Calculated properties

rhombohedral Bi₂GeTe₄ (R-3m, rhombohedral); HSE06; calculated energy band gap: 1.06 eV; vs experiment: band gap 0.18 eV